Calculated properties

crystal	system	method	remark	result
InGaZnO4 with an amorphous structure	In atom (bonded to 6 O; to 5 O without the defect; 2.84 Å from the defect) at interstitial H (charge -1; as a hydroxyl; nearest metals Ga at 2.4 Å, Ga at 2.5 Å, Ga at 2.7 Å, In at 2.8 Å and Ga at 2.9 Å)	LAK on r2SCAN geometries	such values missed their lab check, which had only other elements; a learned potential made the glass; it may ionize in a larger cell; metals trap two of the electrons, and in HSE06 such forms are almost never as stable as charge +1	quadrupole coupling constant C_Q of ¹¹⁵In -199 MHz
amorphous indium gallium zinc oxide with an atomic ratio of In:Ga:Zn = 2:2:1	In atom (bonded to 6 O; 2.46 Å from the defect) at interstitial H (charge +1; as a hydroxyl; nearest metals Ga at 2.4 Å, In at 2.5 Å, Ga at 2.5 Å, Zn at 2.6 Å and Ga at 2.9 Å)	DFT (r2SCAN)	such values missed their lab check, which had only other elements; a learned potential made the glass	quadrupole coupling constant C_Q of ¹¹⁵In -194 MHz; quadrupolar asymmetry parameter ηQ 0.67
amorphous indium gallium zinc oxide with an atomic ratio of In:Ga:Zn = 10:1:1	In atom (bonded to 5 O; 2.75 Å from the defect) at interstitial H (charge +1; as a hydroxyl; nearest metals In at 2.7 Å, In at 2.7 Å, In at 2.8 Å, In at 2.8 Å and In at 2.9 Å)	LAK on r2SCAN geometries	such values missed their lab check, which had only other elements; a learned potential made the glass	quadrupole coupling constant C_Q of ¹¹⁵In 158 MHz
amorphous indium gallium zinc oxide with an atomic ratio of In:Ga:Zn = 2:1:1	In atom (bonded to 5 O; 3.70 Å from the defect) at an O vacancy holding two H (charge 0; as two H on metals; the missing O was bonded to 1 In, 1 Ga and 2 Zn; nearest metals In at 1.9 Å, Ga at 2.0 Å, Zn at 2.1 Å, Zn at 2.2 Å and Zn at 3.6 Å)	LAK on r2SCAN geometries	such values missed their lab check, which had only other elements; a learned potential made the glass	quadrupole coupling constant C_Q of ¹¹⁵In -249 MHz
amorphous In-Ga oxide (In:Ga = 3:1)	In atom (bonded to 5 O; to 6 O without the defect; 2.40 Å from the defect) at an O vacancy (charge +2; the missing O was bonded to 3 In; nearest metals In at 2.3 Å, In at 2.4 Å, In at 2.5 Å, In at 2.8 Å and Ga at 3.7 Å)	LAK on r2SCAN geometries	such values missed their lab check, which had only other elements; a learned potential made the glass	quadrupole coupling constant C_Q of ¹¹⁵In 238 MHz